DFT results

r²SCAN run on (101) tetragonal CsCu4S3 surface (P4/mmm, #123) finished: work function = 3.66 eV
r²SCAN+rVV10 run on (010) orthorhombic LiSc2O3 surface (Cmmm, #65) finished: work function = 1.30 eV
r²SCAN run on Co2HfGa (Fm-3m), (210) surface finished: work function = 4.00 eV
r²SCAN run on (113) triclinic V2Mo13 surface (P-1, #2) finished: work function = 4.54 eV
r²SCAN run on (110) tetragonal Zr3Se surface (P42/n, #86) finished: work function = 3.04 eV
r²SCAN run on Ca2Au5Zn5 (Pmmm), (012) surface finished: work function = 3.49 eV
r²SCAN run on (111) B2 TiZn surface finished: work function = 3.68 eV
r²SCAN run on (32-51) rhombohedral Pd12Au6Sn surface (R-3, #148) finished: work function = 5.18 eV
r²SCAN+rVV10 run on (012) orthorhombic Pd2SnBi surface (Pmmn, #59) finished: work function = 4.48 eV
r²SCAN run on Zr3Ga2 (P4/mbm), (201) surface finished: work function = 4.21 eV
GGA-PBEsol run on (0001) rhombohedral Li2Cu3Ga surface (R-3m, #166) finished: work function = 3.75 eV
r²SCAN+D4 run on (210) orthorhombic Ho3AlC3 surface (Pmma, #51) finished: work function = 2.94 eV
r²SCAN run on (100) orthorhombic TiPdCu2 surface (Pmmn, #59) finished: work function = 4.68 eV
r²SCAN run on (111) orthorhombic MnPt6Zn5 surface (Cmmm, #65) finished: work function = 4.78 eV
r²SCAN run on (410) orthorhombic YPd4Si2 surface (Pnma, #62) finished: work function = 4.24 eV
r²SCAN+rVV10 run on (10-14) rhombohedral perovskite LaCuO3 surface finished: work function = 5.89 eV
r²SCAN run on (311) cubic Cr2Ru surface (Fd-3m, #227) finished: work function = 3.86 eV
r²SCAN run on (10-2) monoclinic Pd5B surface (P21/c, #14) finished: work function = 4.43 eV
r²SCAN run on (100) tetragonal ThCoSi3 surface (I4mm, #107), spin-paired calculation finished: work function = 3.89 eV
r²SCAN run on (112) orthorhombic Tb2NiRh2 surface (Cmce, #64), spin-paired calculation finished: work function = 3.66 eV
r²SCAN run on (0001) trigonal Zr2C surface (P-3m1, #164) finished: work function = 4.52 eV
r²SCAN run on (10-10) hexagonal Zr5GeSb3 surface (P63/mcm, #193) finished: work function = 4.13 eV
r²SCAN run on (001) orthorhombic NbNiSi surface (Pnma, #62), spin-paired calculation finished: work function = 4.12 eV
r²SCAN+rVV10 run on (10-10) hexagonal BaCu2Zn3 surface (P6/mmm, #191) finished: work function = 2.15 eV
r²SCAN run on (201) monoclinic Sr8Mn2FeN8 surface (C2/m, #12) finished: work function = 1.95 eV
GGA-PBEsol run on (321) cubic Ti6ZnSb surface (Pm-3, #200) finished: work function = 3.66 eV
r²SCAN run on YCo6P4 (P-6m2), (11-21) surface finished: work function = 4.17 eV
r²SCAN run on (221) triclinic Pd4Ge surface (P-1, #2) finished: work function = 4.94 eV
r²SCAN run on (112) tetragonal ordered Hf0.2Zr0.8C surface (I4/mmm, #139) finished: work function = 3.73 eV
r²SCAN+rVV10 run on (103) orthorhombic MgSb2 surface (Immm, #71) finished: work function = 4.10 eV
r²SCAN run on TiV2B4 (Immm), (110) surface finished: work function = 4.41 eV
r²SCAN run on (001) orthorhombic MgIrIn surface (Pmmm, #47) finished: work function = 4.14 eV